Calculated properties

polar orthorhombic (Pca21) ZrO2 with Ga on 6.25% of the cation sites and compensating vacancies on 1.56% of the O sites, (001) film at -2% biaxial strain, one quasi-random Zr30Ga2O63 cell, uniform polarization reversal with oxygen crossing the cation planes, through Pbcm
functional: GGA-PBEsol
remark: the same calculation in r2SCAN+rVV10 missed its lab check; real films switch at far lower fields
E_c,int from the path's maximum slope, forward direction: 13.5 MV/cm
backward intrinsic coercive field (maximum-slope estimate from the switching path): 11.1 MV/cm

O-deficient orthorhombic Pca2_1 ZrO2 with uncompensated vacancies on 3.12% of the O sites, (111) film at -2% biaxial strain, Zr32O62 cell, uniform polarization reversal with the polar and spacer layers swapping roles
functional: r2SCAN+rVV10
remark: this method missed its lab check; real films switch at far lower fields
E_c,int from the path's maximum slope, forward direction: 9.5 MV/cm
backward intrinsic coercive field (maximum-slope estimate from the switching path): 7.1 MV/cm

polar orthorhombic (Pca21) ZrO2 with Ba on 6.25% of the cation sites and compensating vacancies on 3.12% of the O sites, (001) film at -2% biaxial strain, one quasi-random Zr30Ba2O62 cell, uniform polarization reversal with oxygen crossing the cation planes, through Pbcm
functional: r²SCAN
remark: the same calculation in r2SCAN+rVV10 missed its lab check; real films switch at far lower fields
E_c,int from the path's maximum slope, forward direction: 16.6 MV/cm
backward intrinsic coercive field (maximum-slope estimate from the switching path): 14.3 MV/cm

Be-doped polar orthorhombic Hf0.5Zr0.5O2 (Pca2₁) with Be on 3.12% of cation sites and charge-compensating vacancies on 1.56% of O sites, (001) film at +2% biaxial strain, one quasi-random Zr16Hf15BeO63 cell, uniform polarization reversal with oxygen crossing the cation planes, through Pbcm
functional: r2SCAN+rVV10
remark: this method missed its lab check; real films switch at far lower fields
E_c,int from the path's maximum slope, forward direction: 14.3 MV/cm
backward intrinsic coercive field (maximum-slope estimate from the switching path): 14.0 MV/cm